First-principles data

[r2SCAN+rVV10] zirconium phosphite (P-3m1): absolute value of the nuclear quadrupole coupling constant of oxygen = 5.38 MHz, highest nuclear quadrupole resonance frequency of oxygen = 1.61 MHz
[r2SCAN meta-GGA] Hf2MnAl3 (P63/mmc): absolute value of the nuclear quadrupole coupling constant of manganese = 7.14 MHz, highest nuclear quadrupole resonance frequency of manganese = 1.90 MHz, zz component of the Al electric-field-gradient tensor in its principal axis system = -1.34 ×10²¹ V/m², η of the EFG at Al = 0.04, absolute value of the nuclear quadrupole coupling constant of aluminum = 4.75 MHz, highest nuclear quadrupole resonance frequency of aluminum = 1.42 MHz
[r2SCAN meta-GGA] Ti4Sb2AsP (P-3m1): absolute value of the nuclear quadrupole coupling constant of arsenic = 15.1 MHz, highest nuclear quadrupole resonance frequency of arsenic = 7.55 MHz, zz component of the P electric-field-gradient tensor in its principal axis system = 0.85 ×10²¹ V/m², η of the EFG at P = 0.00
[r2SCAN meta-GGA] La2CuIn8 (P4/mmm): absolute value of the nuclear quadrupole coupling constant of copper = 2.86 MHz, highest nuclear quadrupole resonance frequency of copper = 1.43 MHz
[r2SCAN meta-GGA] Ca4GaNbO8 (P21/c): absolute value of the nuclear quadrupole coupling constant of niobium = 25.4 MHz, highest nuclear quadrupole resonance frequency of niobium = 3.98 MHz
[r2SCAN meta-GGA] Na4LaSc3Se8 (R-3m): absolute value of the nuclear quadrupole coupling constant of scandium = 3.51 MHz, highest nuclear quadrupole resonance frequency of scandium = 0.672 MHz
[r2SCAN meta-GGA] BaSbF6 (C2/m): absolute value of the nuclear quadrupole coupling constant of antimony = 0.491 MHz, highest nuclear quadrupole resonance frequency of antimony = 0.147 MHz
[r2SCAN meta-GGA] CaCu2In (Pmma): absolute value of the nuclear quadrupole coupling constant of indium = 70.5 MHz, highest nuclear quadrupole resonance frequency of indium = 11.6 MHz